Computed values

Crystal & Space group & Theory & Remark & Result \\
\hline
HfH2(101) (I4/mmm) with a CrSb(10-10) (P63/mmc) overlayer & - & r2SCAN+rVV10 & - & work of separation 1.58 J/m^2; d_min (film–substrate) 2.52 angstrom; contact potential difference 1.12 eV \\
W(100) (Im-3m) with a Nb3Si2(100) (P4/mbm) overlayer, lattice match 2 & - & r2SCAN+rVV10 & - & work of separation 5.11 J/m^2; d_min (film–substrate) 2.42 angstrom; contact potential difference -0.0567 eV \\
Ca3WO6(001) (P21/c) with a MgGeP2(001) (I-42d) overlayer & - & r2SCAN+rVV10 & - & work of separation 1.41 J/m^2; d_min (film–substrate) 1.70 angstrom; interfacial dipole shift 2.74 eV \\
GeS(001) (Pnma) with a ScB12(100) (Fm-3m) overlayer, lattice match 3 & - & r2SCAN+rVV10 & this method failed a lab check: work of separation & work of separation 0.897 J/m^2 \\
Zn4SeS3 & R3m, rhombohedral & r²SCAN & - & formation energy per atom -0.9 eV/atom \\
BaSrTi2O6(110) (I4mm) [perovskite (100)]/BN(100) (F-43m) & - & r2SCAN+rVV10 with HSE06 band edges & - & band offset VBM(BaSrTi2O6) − VBM(BN) -1.34 eV; band offset CBM(BaSrTi2O6) − CBM(BN) -3.82 eV \\
InAuCa & Pnma, orthorhombic & r²SCAN & - & modulus of rigidity 24 GPa; Young's modulus 64 GPa \\
K(110) on HfO2(210) (polar orthorhombic hafnia type) & - & r2SCAN+rVV10 with HSE06 band edges & - & electron barrier height 1.36 eV \\